First-principles data

Within r²SCAN with HSE06 band edges, Mg on Al's site in In3AlP4 (P-43m) (in the growth that favours it most) is found to have a ΔE_f(q = 0) with the Fermi energy at the VBM of 1.23 eV and a ΔE_f(q = -1) with the Fermi energy at the VBM of 1.31 eV.

Within r2SCAN, the (107) surface of Sr2Cu6P5 (I4/mmm) (ending in Cu over CuP) is found to have a displacement of surface copper atoms away from the middle of the slab of -0.67 angstrom.

The selenium self-interstitial in Al2CuAgSe4 (I-42m) was studied in HSE06, where its (+/0) charge transition level above the VBM equals 0.26 eV, its (+/0) charge transition level below the CBM equals 1.49 eV, its (0/2-) charge transition level above the VBM equals 1.71 eV and its (0/2-) charge transition level below the CBM equals 0.03 eV.

C on Si's site next to Zn on Si's site in diamond cubic Si (Fd-3m) was studied in HSE06 (remark: shallow levels aren't counted), where its highest stable charge state equals 0 e and its lowest stable charge state equals -2 e.

The (110) surface of Tl2CdGeTe4 (I-42m) (ending in half a plane of Tl over Te) was studied in r²SCAN+rVV10, where its mean of the two principal surface stresses (tension positive) equals 0.2 N/m.

Within r2SCAN, the ZrAlSbO6 (110) surface (P42nm) (top layer 2 O, then O) is found to have a surface energy per unit area of 1.26 J/m^2.

Within PBE0, the carbon–vacancy complex (C_Si–Vac_Si) in beta-Si3N4 (remark: some electrons of C_Si–v_Si(-6) may be the host's own; C_Si–v_Si(-6) may not be converged; C_Si–v_Si can rearrange into a lower defect; v_Si(-4) may not be converged; v_Si can rearrange into a lower defect) is found to have an E_bind (C_Si′′ + Vac_Si′′′′ → (C_Si-Vac_Si)′′′′′′, positive = bound) of -1.19 eV.

Within r²SCAN with HSE06 band edges, fluorine incorporated on the oxygen sublattice in hexagonal Li2O2 (remark: further charges may be stable) is found to have a number of singly occupied orbitals in the 0 charge state of 1 and a number of singly occupied orbitals in the -1 charge state of 0.00.